{"compound": "an adlayer of atomic H on Al/Cu-terminated η2-CuAl(001) (axes b < c < a)", "system": "1.23 nm² cell", "method": "r2SCAN+rVV10//rev-vdW-DF2", "remark": "not checked against measurements; lies above a mixture of thinner and denser layers in rev-vdW-DF2", "mean energy of formation per adsorbate from H₂(g) at 10.6 per nm² [eV]": -0.02}
{"compound": "Al-terminated NiAl(100) slab with adsorbed Me-amd", "system": "1.0 nm² cell, Me-amd: N,N'-dimethylacetamidinate", "method": "r2SCAN+rVV10//rev-vdW-DF2", "remark": "not checked against measurements", "mean formation energy per adsorbate at 1.0 per nm², referenced to CH₄(g), NH₃(g) and H₂(g) [eV]": 2.01, "mean formation energy per adsorbate at 2.0 per nm², referenced to CH₄(g), NH₃(g) and H₂(g) [eV]": 2.09, "mean formation energy per adsorbate at 3.0 per nm², referenced to CH₄(g), NH₃(g) and H₂(g) [eV]": 2.30, "mean formation energy per adsorbate at 4.0 per nm², referenced to CH₄(g), NH₃(g) and H₂(g) [eV]": 2.85}